wurtzite GaN in P63mc, Si on N's site, charge 0, spin 1/2, about C1 symmetry, nucleus: Ga with 4 N at 1.93 to 1.95 Å, 4.99 Å from the atom with the most spin by DD-PBE0 on HSE06 geometries (remark: the isotropic part lacks core polarization) → ⁶⁹Ga isotropic hyperfine coupling 24.3 MHz, axial hyperfine coupling constant b of ⁶⁹Ga (with A∥ = a + 2b) 3.62 MHz
β-gallium oxide, Cr_Ga defect, charge 0, spin 3/2, on the Ga site with 6 O at a mean 2.00 Å, about Cs symmetry, nucleus: Ga with 4 O at 1.83 to 1.87 Å, 3.34 Å from the atom with the most spin, mean of 2 alike by r2SCAN on HSE06 geometries (remark: the isotropic part lacks core polarization; in a test radical the isotropic part was over 25% off the all-electron value) → ⁶⁹Ga isotropic hyperfine coupling 10.3 MHz, axial hyperfine coupling constant b of ⁶⁹Ga (with A∥ = a + 2b) 0.80 MHz